First-principles data

Ir [Fm3̄m, No. 225], uniaxial tension along [100] superimposed on a constant hydrostatic pressure of 4 GPa, other stress components relaxed, stress and strain relative to the hydrostatic state by DFT-r2SCAN (remark: past the first instability in r2SCAN) => ΔH at tensile strain ε = 12.5% 282.8 meV/atom, ΔH at tensile strain ε = 15% 382.7 meV/atom, ΔH at tensile strain ε = 17.5% 487.7 meV/atom, ΔH at tensile strain ε = 20% 595.3 meV/atom, ΔH at tensile strain ε = 22.5% 703.4 meV/atom, ΔH at tensile strain ε = 25% 811.0 meV/atom
orthorhombic (oIII, Pca2_1) HfO₂ with 1.56% of its oxygen sites left vacant without charge compensation, (001) film at -2% biaxial strain, Hf32O63 cell, lowest unconstrained path found for polarization reversal in 32 formula units by DFT (LDA) (remark: not checked against measurements; a path that begins at a vacancy wasn't tried) => ferroelectric switching barrier 34.7 meV per formula unit
Si₀.₇₅Ge₀.₂₅(001)/SiO₂ heterostructure with the Si₀.₇₅Ge₀.₂₅ epitaxially strained to Si, O vacancy with added F (charge 0; spin moment 1 μB; 3.8 Å into the amorphous SiO2 from the interface; nearest its centre are Si at 0.6 Å, O at 1.3 Å and O at 1.4 Å) in a stack by PBEsol on HSE06 geometries (remark: atoms' shifts narrowly missed their lab check; one small model of the interface; the alloy is an ordered stand-in) => defect-induced initial-state Si 2p core-level shift for one atom 4.3 Å from the defect center -0.01 eV, defect-induced initial-state O 1s core-level shift for one atom 4.5 Å from the defect center -0.09 eV, defect-induced initial-state O 1s core-level shift for one atom 4.7 Å from the defect center -0.10 eV, defect-induced initial-state Si 2p core-level shift for one atom 5.0 Å from the defect center -0.04 eV, defect-induced initial-state Ge 2p core-level shift for one atom 5.0 Å from the defect center 0.04 eV
low-density amorphous structure of InGaZnO₄ at 5.53 grams per cubic centimetre, O atom (bonded to 2 In and 1 Ga at 1.88 to 2.16 Å), defect-free, melt-quenched sample 8 by DFT-r2SCAN (remark: such values missed their lab check; a learned potential made the glass) => C_Q (e²qQ/h) of ¹⁷O 6.87 MHz, quadrupolar asymmetry 0.10
SiO2 on the polar faces of GaN, Si atom (bonded to 4 O at 1.58 to 1.68 Å; 2.4 Å from the defect's centre; 2.4 Å into the amorphous SiO2 from the interface at the N face (000-1) of GaN) at interstitial H (charge +1; 3.6 Å into the amorphous SiO2 from the interface at the N face (000-1) of GaN) in a stack by PBEsol ΔSCF on HSE06 geometries (remark: atoms' shifts narrowly missed their lab check; one small model of the interface; the frozen core made Si's shifts 12% too large in test molecules) => XPS binding-energy shift of Si 2p from the same atom's defect-free value 1.50 eV, initial-state component of the Si 2p CLS vs. the same atom in the defect-free cell 1.49 eV, screening part of the defect-induced Si 2p core-level shift (same atom, with vs. without the defect) 0.01 eV
wurtzite AlN with B on 8.33% of the cation sites and La on 8.33% of the cation sites, stress-free, one quasi-random Al40B4La4N48 cell, single domain by DFT-PBEsol (remark: the same calculation in r2SCAN+rVV10 missed its lab check) => d33 piezoelectric coefficient 8.6 pm/V, d31 piezoelectric coefficient -3.8 pm/V, d15 piezoelectric coefficient -5.7 pm/V, d33,f (clamped film, along c) 5.76 pm/V
decomposition of CH₃CH₂CH₃* into CH₃CHCH₃* and H* over the Mo/Si-terminated (110) facet of MoSi₂ in its tetragonal phase by harmonic transition-state theory on r2SCAN+rVV10//rev-vdW-DF2 (remark: the same calculation in rev-vdW-DF2 missed its lab check on barriers) => log10 of the forward rate constant in s⁻¹ at 200 °C 1.8, log10 of the forward rate constant in s⁻¹ at 300 °C 3.6, log10 of the forward rate constant in s⁻¹ at 400 °C 4.8, log10 of the site-normalized backward rate constant in s⁻¹ at unit coverages, 300 °C 7.6, log10 of the reaction probability per gas-surface collision at 300 °C -7.4
isolated Rh⁰–Bi⁰ atom pair, most stable electronic state found, E = 0 for the dissociated atoms by scalar-relativistic r2SCAN (remark: not checked against measurements; lacks spin-orbit coupling, which matters here) => interatomic potential at 2 Å 0.742 eV, interatomic potential at 2.2 Å -1.326 eV, interatomic potential at 2.4 Å -1.933 eV